With DFT (r2SCAN), we obtain for orthorhombic BaAu₂GeS₄ [No. 23] a conduction-band density of states effective mass of 0.35 mₑ, a density of states effective mass of holes mdh of 0.70 mₑ, a minimum interband spacing to the next-higher band over near-edge electron states of 1.49 eV, a minimum directional electron effective mass of 0.28 mₑ, a maximum directional electron effective mass of 0.42 mₑ and a splitting between the spin-up and spin-down conduction band minima of 0.00 eV.

With a calculation of effective masses (r2SCAN on HSE06's structure, without spin-orbit coupling), we obtain for monoclinic Zr₃SnO₈ [No. 7] a conduction-band density of states effective mass of 1.11 mₑ, a density of states effective mass of holes mdh of 3.56 mₑ, a mean hole effective mass mh* of 3.06 mₑ, a minimum interband spacing to the next-higher band over near-edge electron states of 0.14 eV, a minimum directional electron effective mass of 0.85 mₑ and a maximum directional electron effective mass of 2.28 mₑ.